First-principles data

RPBE//rev-vdW-DF2 predicts that the reaction CH2NH* → CH2N* + H* on Ru(0001) has an activation energy (E$_{a}$) relative to the adsorbed reactant state of 0.79 eV and a transition-state energy relative to the gas-phase reactant of -0.26 eV.
optB88-vdW//rev-vdW-DF2 gives CO* -> C* + O* on Si-terminated NbSi$_{2}$(10$\bar{1}$2) (remark: the same calculation in rev-vdW-DF2 missed its lab check) an activation energy (E$_{a}$) relative to the adsorbed reactant state of 1.02 eV and a transition-state energy relative to the gas-phase reactant of -0.35 eV.
optB88-vdW//rev-vdW-DF2 gives the reaction CH2CCHC* → CHCCHC* + H* on Ir(111) (remark: the same calculation in rev-vdW-DF2 missed its lab check) an activation energy (E$_{a}$) relative to the adsorbed reactant state of 1.10 eV.
r2SCAN+rVV10//rev-vdW-DF2 predicts that the reaction Mo(CO)* → Mo* + CO* on Si-terminated tetragonal MoSi2(112) (remark: the same calculation in rev-vdW-DF2 missed its lab check; the top lies below the separated reactants or products) has an activation energy (E$_{a}$) relative to the adsorbed reactant state of 1.27 eV.